Simulation summary

We ran DFT-PBEsol on Zr$_{5}$Ga$_{3}$ (I4/mcm, No. 140) and found that its mean density of states in a window of roughly ±0.4 eV centred on E$_{F}$ is 1.036 states/eV per atom, its polycrystalline shear modulus in the Voigt-Reuss-Hill approximation is 53.50 GPa, its E$_{VRH}$ is 139.4 GPa, its elastic stiffness coefficient c$_{11}$ is 219.0 GPa, its elastic stiffness coefficient c$_{12}$ is 80.59 GPa and its elastic stiffness coefficient c$_{13}$ is 70.37 GPa.
When Mg$_{2}$Pd$_{3}$Cu$_{3}$ (Pmmm, No. 47) is calculated with DFT (LDA), the mean density of states in a window of roughly ±0.4 eV centred on E$_{F}$ is 0.255 states/eV per atom.
We ran vdW-DF3-opt2 on CaPd$_{6}$As$_{4}$ (P$\bar{6}$m2, No. 187) and found that its mean density of states in a window of roughly ±0.4 eV centred on E$_{F}$ is 0.550 states/eV per atom.
We ran DFT (LDA) on Co$_{Ge}$ in Sc$_{3}$GeS$_{2}$ (P$\bar{3}$m1, No. 164) (1 out of 4) and found that its mean density of states in a window of roughly ±0.4 eV centred on E$_{F}$ is 0.520 states/eV per atom.
When BaSrPdAl (R3m, No. 160) is calculated with DFT-HSE06, the mean density of states in a window of roughly ±0.4 eV centred on E$_{F}$ is 0.753 states/eV per atom.
When Ta$_{2}$Nb$_{9}$ (C2/m, No. 12) is calculated with r2SCAN-L, the mean density of states in a window of roughly ±0.4 eV centred on E$_{F}$ is 1.435 states/eV per atom.
When Al$_{Ge}$ (next to 2 Ge and 8 Ti) in Ti$_{4}$TaGe$_{3}$ (C2/c, No. 15) (1 out of 12) is calculated with DFT-r2SCAN, the mean density of states in a window of roughly ±0.4 eV centred on E$_{F}$ is 0.764 states/eV per atom.
When PdNi$_{7}$ (P4/mmm, No. 123) is calculated with DFT-r2SCAN, the mean density of states in a window of roughly ±0.4 eV centred on E$_{F}$ is 1.201 states/eV per atom, the spin polarization around the Fermi energy is -74.12 % and the maximum spin magnetic moment on a single atom is 0.784 Bohr magnetons.
When Ti$_{5}$TaRu$_{6}$ (Immm, No. 71) is calculated with DFT-r2SCAN, the mean density of states in a window of roughly ±0.4 eV centred on E$_{F}$ is 0.381 states/eV per atom.
When In8SeS3 (Cm) is calculated with DFT-PBEsol, the mean density of states in a window of roughly ±0.4 eV centred on E$_{F}$ is 0.273 states/eV per atom, the max. Γ phonon freq. (computed cell) is 193.8 cm^-1 and the mixing enthalpy with respect to Cmcm In$_{2}$Se and Cmcm In$_{2}$S is 2.692 meV atom⁻¹.
We ran r2SCAN+SOC on Ge$_{Al}$ (next to 6 Al, 1 Cu, 1 Pt and 4 W) in W$_{4}$PtCuAl$_{10}$ (Fmmm, No. 69) (1 out of 20) and found that its mean density of states in a window of roughly ±0.4 eV centred on E$_{F}$ is 0.245 states/eV per atom.
We ran SOGGA on TiNbGe (P$\bar{6}$2m, No. 189) and found that its mean density of states in a window of roughly ±0.4 eV centred on E$_{F}$ is 0.784 states/eV per atom.